Simulation summary

| Compound | Symmetry | System | Theory | Remark | Ionization potential (IP) [eV] |
|---|---|---|---|---|---|
| SrEr2Se4 | P2/m | (111) surface | r2SCAN+rVV10 | 4f levels left out | 5.40 |
| (001) Cu2MgSiTe4 surface | I-42m, tetragonal | - | r2SCAN+rVV10 | - | 4.87 |
| RaTi$_{2}$O$_{5}$ | Pnma, orthorhombic | (001) facet | r2SCAN | - | 5.87 |
| cadmium silicon phosphide chalcopyrite | - | (110) facet | r2SCAN+rVV10 | - | 5.75 |
| GaAl$_{2}$N$_{3}$ | Cmc2$_{1}$, orthorhombic | (310) facet | r2SCAN | - | 5.81 |
| hexagonal GeSb2Te4 | R-3m | (0001) surface | r2SCAN+rVV10 | - | 5.05 |
| β-silicon triboride | - | (110) facet | r2SCAN | - | 5.05 |
| Y$_{3}$BiS$_{6}$ | P2$_{1}$/m, monoclinic | (10$\bar{1}$) facet | r2SCAN+rVV10 | - | 5.70 |
| Ho$_{2}$MgTiO$_{6}$ | P2$_{1}$/c, monoclinic | (111) facet | r2SCAN | 4f levels left out | 6.64 |
| nickel orthosilicate (Ni$_{2}$SiO$_{4}$) | Fd$\bar{3}$m, cubic | (100) facet | r2SCAN | - | 6.48 |
| In2Si2O7 | C2/m | (110) surface | r2SCAN | - | 7.58 |
| (110) NiTiTeO6 surface | P4_2nm, tetragonal | - | r2SCAN+U | - | 7.51 |